Simulation summary

crystal; symmetry; system; theory; remark; surface energy [J/m2]; expt.
alpha-cristobalite germania; -; (001) slab, 9.1-Å-thick slab; PBE; -; 1.36; -
monoclinic Ni3 Sb2 Sn2; C2/m; (001) slab, 15.1-Å-thick slab; PBEsol; doubtful: it includes the strain energy of another functional's geometry; 0.85; -
orthorhombic Ni1 Pt1 Si2; Pmn2₁; (010) slab, 10.8-Å-thick slab; MACE-MPA-0 (machine-learned potential); -; 1.67; -
monoclinic Ge1 Ni1 Pt1 Si1; P2₁/m; (010) slab, 5.4-Å-thick slab; MACE-MPA-0 (machine-learned potential); -; 1.32; -
tetragonal Fe1 Ga2 Pt1; P4/mmm; (110) slab, 4.2-Å-thick slab; PW91; doubtful: it includes the strain energy of another functional's geometry; 1.21; -
monoclinic In1 Sn1; C2/m; (010) slab, 10.1-Å-thick slab; r2SCAN; -; 0.36; -
trigonal C3 Hf2 Ti1; P3̄m1; (101̄0) slab, 8.3-Å-thick slab; r2SCAN; -; 4.15; -
tetragonal Hf4 N3; I4/mmm; (100) slab, 6.7-Å-thick slab; MACE-MPA-0 (machine-learned potential); -; 1.65; -
tetragonal As2 Ga5 P2 Sb1; I4̄m2; (100) slab, 8.0-Å-thick slab; PBE; doubtful: it includes the strain energy of another functional's geometry; 0.55; -
trigonal K1 Li1 Nb2 Se4; P3̄m1; (112̄0) slab, 3.5-Å-thick slab; PBEsol; -; 0.92; -
rhombohedral As1 I1 Sn2; R3̄m; (112̄0) slab, 8.5-Å-thick slab; RPBE; doubtful: it includes the strain energy of another functional's geometry; 0.20; -
monoclinic Cs1 Ga2 Rb1 S4; C2; (100) slab, 17.7-Å-thick slab; SevenNet-0+D3(BJ) (machine-learned potential); -; 0.30; -
orthorhombic Ca2 Pt1 Zn1; Amm2; (010) slab, 6.3-Å-thick slab; PBE; -; 0.74; -
A-type lanthana; -; (0001) slab, 6.2-Å-thick slab; PBE; -; 0.64; -
rhombohedral Al3 As4 B1; R3m; (112̄0) slab, 9.6-Å-thick slab; PET-OMAD-S (machine-learned potential); -; 0.60; -
PtPdSi2; Pmn21; (100) surface, 7.1 Å film; LDA; -; 1.78; -
ilmenite cadmium titanate; R3̄; (101̄1) slab, 8.7-Å-thick slab; PBEsol; -; 1.09; -
alpha-quartz SiO2; P3221; (0001) surface, 10.9 Å film; r2SCAN; -; 2.59; SiO2 (quartz, P3121): mean surface energy = 0.78 J/m² (powder)
rhombohedral Al3 Ga1 Sb4; R3m; (112̄0) slab, 4.4-Å-thick slab; r²SCAN+D3(BJ); doubtful: it includes the strain energy of another functional's geometry; 0.62; -
hcp Co; P63/mmc; (0001) surface, 6.0 Å film; WC; doubtful: it includes the strain energy of another functional's geometry; 2.54; Co (β (HCP), P63/mmc): mean surface energy = 2.1 J/m²
orthorhombic nickel monosilicide; Pmmn; (110) slab, 6.6-Å-thick slab; MACE-MPA-0 (machine-learned potential); doubtful; 1.19; -
orthorhombic Al1 As1 Ba2; Amm2; (010) slab, 7.6-Å-thick slab; PBE; -; 0.63; -
Al3NP2; P3m1; (11-20) surface, 5.4 Å film; PBEsol; -; 0.80; -
tetragonal S2 Ti1 Zr1; P4mm; (110) slab, 4.9-Å-thick slab; PET-OMat-S (machine-learned potential); -; 0.45; -